DFT results

Q: What does PBEsol give for Hf<sub>3</sub>TiS<sub>6</sub>Se<sub>2</sub> [R-3m]?
A: The 589 nm reflectivity is 45.30 %, the n at 589 nm is 3.037, the absorption index k at 589 nm is 2.432, the n at 193 nm is 1.933 and the absorption index k at 193 nm is 1.754.

Q: What does PET-OMat-S (machine-learned potential) give for PbGe<sub>2</sub>SeTe<sub>2</sub> [Immm]?
A: The ΔE<sub>f</sub> is -0.20 eV atom⁻¹.

Task: estimate the vdW-DF2 result for stishovite (silicon dioxide) [P4<sub>2</sub>/mnm].
Answer: total-energy difference E − E_C2/m -52.82 meV/atom

Q: What does r2SCAN give for Ag<sub>5</sub>Mn [Cmmm]?
A: The unit-cell parameter a is 4.088 Å, the unit-cell edge length b is 12.30 Å, the unit-cell edge length c is 4.073 Å, the crystal density is 9.632 g/cm³ and the ⟨d<sub>NN</sub>⟩ is 2.876 Å.

Task: estimate the HSE06+D3(BJ) result for C<sub>22</sub>H<sub>25</sub>Br<sub>2</sub>NO<sub>2</sub>S<sub>2</sub>Pb [P-1] (remark: doubtful: the cell isn't fully relaxed).
Answer: theoretical minimum vertical band gap 2.577 eV and direction-averaged hole mass m<sub>h</sub> (harmonic mean) 4.244 m_e

Q: What does LDA give for a sheet of CoCrS2Br2 (-2% uniaxial strain along a shortest lattice vector)?
A: The largest on-site spin moment is 2.615 Bohr magnetons.

Task: estimate the HSE06 result for Ti<sub>2</sub>N<sub>2</sub>O [P-3m1].
Answer: cell volume per atom 9.8 Å³ per atom

Task: estimate the PBEsol result for Rh7Al [Fm-3m] (-0.75% biaxial strain in the (001) plane).
Answer: theoretical band-gap energy 0.00 eV